{"compound": "bare W(110) surface", "system": "reaction SiH2I2 → SiH2I* + I* at a full inhibitor layer of aniline (bound by aniline → C6H6N* + ½ H2; 2.7 per nm²), less one molecule per cell,, lateral cell area 1.48 nm², under 10 Pa of gas", "method": "transition-state theory on optB88-vdW//r²SCAN+rVV10", "remark": "not checked against measurements; an upper limit; with estimated vibrations", "log10 of the reaction probability per collision (400 °C)": 0.0}
{"compound": "bare TiN(100) slab", "system": "reaction LaCp3 → La(C5H5)2* + C5H5* (LaCp3 = tris(cyclopentadienyl)lanthanum) at a full inhibitor layer of aniline (bound by aniline → C6H6N* + ½ H2; 4.5 per nm²), lateral cell area 1.78 nm², under 10 Pa of gas", "method": "transition-state theory on r²SCAN+rVV10", "remark": "not checked against measurements; a surface atom is drawn up, over an unknown barrier; from a constrained structure, not a true saddle; its electronic state is in doubt; with estimated vibrations", "log10 of the prefactor of the reaction from the adsorbed state in s⁻¹ (250 °C)": 12.7, "log10 of the rate constant of the reaction from the adsorbed state in s⁻¹ (250 °C)": -62.9}
{"compound": "bare Cu(111) surface", "system": "reaction [C3H7O]* + HfCl4 → Cl* + [C3H7O]HfCl3 at a full inhibitor layer of isopropanol (bound by iPrOH → C3H7O* + ½ H2; 3.4 per nm²), lateral cell area 1.48 nm², under 10 Pa of gas", "method": "transition-state theory on r²SCAN+rVV10", "remark": "not checked against measurements; an upper limit; with estimated vibrations", "log10 of the reaction probability per collision (250 °C)": 0.0}
{"compound": "amorphous HfO2 with 6.7 OH per 100 Å² of surface", "system": "(cyclopentadienyl)tris(dimethylamido)hafnium adsorbed on a full inhibitor layer of 1-octanethiol (bound by OctSH + OH* → C8H17S* + H2O; 4.2 per nm²), lateral cell area: 1.19 nm²", "method": "transition-state theory on HSE06-D3(BJ)//r²SCAN+rVV10", "remark": "not checked against measurements; one patch of a glass that a learned potential made; with estimated vibrations", "log10 of the rate constant of molecular desorption in s⁻¹ (150 °C)": 12.5}
{"compound": "bare Co(0001) surface", "system": "reaction [C2H5O]* + MoCl5 → Cl* + [C2H5O]MoCl4* at a full inhibitor layer of ethanol (bound by EtOH → C2H5O* + ½ H2; 5.4 per nm²), less one molecule per cell,, lateral cell area 1.47 nm², under 10 Pa of gas", "method": "transition-state theory on optB88-vdW//r²SCAN+rVV10", "remark": "not checked against measurements; from a constrained structure, not a true saddle; its electronic state is in doubt; the product can fall back, so it assumes a further step that takes 1 s; the reference layer relaxed to a lower form; with estimated vibrations", "log10 of the net rate per site in s⁻¹, ignoring competing reactions (250 °C)": 0.9, "log10 of the net rate per site in s⁻¹, ignoring competing reactions (400 °C)": 3.1, "log10 of the net rate per site in s⁻¹, ignoring competing reactions (550 °C)": 2.6}
{"compound": "(2×1) oxygen-covered Mo(110) surface (½ ML in threefold sites)", "system": "reaction RuCp2 → Ru(C5H5)* + C5H5* (RuCp2 = bis(cyclopentadienyl)ruthenium), lateral cell area: 1.12 nm²", "method": "optB88-vdW//r²SCAN+rVV10", "remark": "r2SCAN+rVV10 missed its lab check on barriers; a higher saddle may lie on the way", "activation barrier (from the adsorbed state) [eV]": 1.13, "transition-state energy (relative to the separated reactants) [eV]": 0.32}
{"compound": "bare NiAl(110)", "system": "reaction [C4H9S]* + HfCl4 → Cl* + [C4H9S]HfCl3 at a full inhibitor layer of butanethiol (bound by BuSH → C4H9S* + ½ H2; 6.5 per nm²), 0.92 nm² cell, gas at 10 Pa", "method": "transition-state theory on r²SCAN+rVV10", "remark": "not checked against measurements; a higher saddle may lie on the way; an inhibitor lifts off the surface, over an unknown barrier; an unconfirmed saddle; with estimated vibrations", "Arrhenius activation energy of the reaction from the adsorbed state (250 °C) [eV]": 1.51, "log10 of the prefactor of the reaction from the adsorbed state in s⁻¹ (250 °C)": 12.5, "log10 of the rate constant of the reaction from the adsorbed state in s⁻¹ (250 °C)": -2.1, "log10 of the reverse rate constant in s⁻¹ (250 °C)": 2.0, "log10 of the reaction probability per collision (250 °C)": -16.5}
{"compound": "amorphous MoO3 with 4.1 OH per nm² (a model of molybdenum's native oxide), carrying the product of O-H* + MoCl5 → O-MoCl4* + HCl (with that O pulled off the surface)", "system": "reaction MoOCl4* + H2 → MoHCl4(OH)*, lateral cell area: 1.46 nm²", "method": "rev-vdW-DF2//r²SCAN+rVV10", "remark": "not checked against measurements; one patch of a glass that a learned potential made; the precursor's own reaction is doubtful", "reaction energy (from the separated reactants to the adsorbed products) [eV]": 0.92}
{"compound": "amorphous SiO2 with 4.1 OH per 100 Å² of surface", "system": "reaction RuCpEt(CO)2 → Ru(C5H5)Et(CO)* + CO (RuCpEt(CO)2 = dicarbonyl(cyclopentadienyl)(ethyl)ruthenium) at a full inhibitor layer of acetic acid (bound by AcOH + OH* → C2H3O2* + H2O; 3.4 per nm²), less one molecule per cell,, lateral cell area 1.45 nm², under 10 Pa of gas", "method": "transition-state theory on HSE06-D3(BJ)//r²SCAN+rVV10", "remark": "not checked against measurements; an unconfirmed saddle; one patch of a glass that a learned potential made; the separated products may be too high; the slab has a lower form; with estimated vibrations", "log10 of the net rate per site in s⁻¹, ignoring competing reactions (150 °C)": -20.1, "log10 of the net rate per site in s⁻¹, ignoring competing reactions (250 °C)": -16.5, "log10 of the net rate per site in s⁻¹, ignoring competing reactions (350 °C)": -14.0}
{"compound": "bare Ru(0001) surface", "system": "tricarbonyl(trimethylenemethane)ruthenium adsorbed on a full inhibitor layer of butyl(dimethylamino)dimethylsilane (bound by SiMe2(nBu)(NMe2) → SiC8H20N* + ½ H2; 1.9 per nm²), lateral cell area 1.57 nm², under 10 Pa of gas", "method": "transition-state theory on optB88-vdW//r²SCAN+rVV10", "remark": "not checked against measurements; it binds more strongly between the inhibitors; with estimated vibrations", "log10 of the equilibrium fractional coverage by the intact molecule, ignoring reactions (250 °C)": -8.3}
{"compound": "native oxide of Co metal (wurtzite CoO(0001) model, 5.7 bridging OH groups per nm²)", "system": "MoCl5 adsorbed on a full inhibitor layer of 3-hexyne (bound by hexyne + H* → C6H11*; 2.8 per nm²), lateral cell area: 1.40 nm²", "method": "HSE06-D3(BJ)//r²SCAN+rVV10", "remark": "not checked against measurements; its electronic state is in doubt; the adsorbed precursor is ionized, so this holds only at about one per cell", "molecular adsorption energy (negative if bound) [eV]": -0.60}
{"compound": "hydroxylated monoclinic ZrO2(-111), with 4.5 bridging OH per nm²", "system": "reaction O-H* + HfCp2Cl2 → O-Hf(C5H5)Cl2* + CpH (HfCp2Cl2 = dichlorobis(cyclopentadienyl)hafnium), 1.33 nm² cell, gas at 10 Pa", "method": "transition-state theory on ωB97M-V//r²SCAN+rVV10", "remark": "r2SCAN+rVV10 missed its lab check on sticking probabilities; a higher saddle may lie on the way; a lower path may exist; includes a rearrangement of the surface; other bonds change too", "Arrhenius activation energy of the reaction from the adsorbed state (250 °C) [eV]": 1.26, "log10 of the rate constant of the reaction from the adsorbed state in s⁻¹ (250 °C)": 1.5}
{"compound": "bare Cu(111) versus amorphous SiO2 with 4.1 Si-CH3 per nm²", "system": "initial uptake of tetrakis(ethylmethylamido)hafnium with no inhibitor, precursor at 10 Pa", "method": "transition-state theory on rev-vdW-DF2//r²SCAN+rVV10 (no better than guessing on published processes)", "remark": "this method missed its lab check on sticking probabilities; first steps on ideal surfaces, not a film's selectivity; one patch of a glass that a learned potential made; the slab may have a lower form; this approach missed its lab check on selectivity; uptake on Cu(111) may be too high; uptake on methylated SiO2 is rough", "log10 of the uptake rate on Cu(111) over that on methylated SiO2 (150 °C)": 25.1, "log10 of the uptake rate on Cu(111) over that on methylated SiO2 (250 °C)": 22.2, "log10 of the uptake rate on Cu(111) over that on methylated SiO2 (350 °C)": 19.4}
{"compound": "bare Rh(111) surface", "system": "reaction Ru(EtCp)2 → C14H17Ru* + H* (by C-H scission; Ru(EtCp)2 = bis(ethylcyclopentadienyl)ruthenium) at a full inhibitor layer of aniline (bound by aniline → C6H6N* + ½ H2; 3.0 per nm²), less one molecule per cell,, lateral cell area: 0.99 nm²", "method": "r²SCAN+rVV10", "remark": "r2SCAN+rVV10's magnetism here may be an artefact", "Bader charge of the reacting Rh atom at the transition state [e]": 0.06, "Bader charge of the reacting C atom at the transition state [e]": -0.21, "Bader charge of the reacting H atom at the transition state [e]": 0.04}